monoclinic hafnium oxide (P21/c, #14), pair made of a lutetium substitutional on hafnium and a sulfur substitutional on oxygen (LuHf–SO), minimum-energy configuration at every charge state / DFT-HSE06 (remark: not checked against measurements) / change in charged-state formation energy at EF = VBM, q = +3, hydrostatic ΔV/V = -1.5%: 200 meV / change in charged-state formation energy at EF = VBM, q = +3, hydrostatic ΔV/V = +1.5%: -256 meV / ΔE_form (-2% biaxial strain, (001) plane, q = +3, EF at VBM): 389 meV / ΔE_form (+2% biaxial strain, (001) plane, q = +3, EF at VBM): -589 meV / change in defect formation energy at -1% strain under uniaxial stress along [100], charge state +3, Fermi level at the VBM: 30 meV / change in defect formation energy at +1% strain under uniaxial stress along [100], charge state +3, Fermi level at the VBM: -51 meV
wurtzite gallium nitride (P63mc, #186), pair made of an arsenic substitutional on nitrogen and a phosphorus substitutional on nitrogen (AsN–PN), minimum-energy configuration at every charge state / DFT-HSE06 (remark: not checked against measurements) / change in charged-state formation energy at EF = VBM, q = +2, hydrostatic ΔV/V = -1.5%: 556 meV / change in charged-state formation energy at EF = VBM, q = +2, hydrostatic ΔV/V = +1.5%: -543 meV / ΔE_form (-2% biaxial strain, (001) plane, q = +2, EF at VBM): 939 meV / ΔE_form (+2% biaxial strain, (001) plane, q = +2, EF at VBM): -670 meV / change in defect formation energy at -1% strain under uniaxial stress along [100] for charge state +2, most favorable orientation, Fermi level at the VBM: 62 meV / change in defect formation energy at +1% strain under uniaxial stress along [100] for charge state +2, most favorable orientation, Fermi level at the VBM: -173 meV
4H-silicon carbide, pair made of an arsenic substitutional on silicon and a silicon vacancy (AsSi–VSi), minimum-energy configuration at every charge state / DFT-HSE06 (remark: the spin is unsure; not checked against measurements) / change in charged-state formation energy at EF = VBM, q = -1, hydrostatic ΔV/V = -1.5%: 101 meV / change in charged-state formation energy at EF = VBM, q = -1, hydrostatic ΔV/V = +1.5%: -112 meV / ΔE_form (-2% biaxial strain, (001) plane, q = -1, EF at VBM): 53 meV / ΔE_form (+2% biaxial strain, (001) plane, q = -1, EF at VBM): -399 meV / change in defect formation energy at -1% strain under uniaxial stress along [100] for charge state -1, most favorable orientation, Fermi level at the VBM: -40 meV / change in defect formation energy at +1% strain under uniaxial stress along [100] for charge state -1, most favorable orientation, Fermi level at the VBM: -98 meV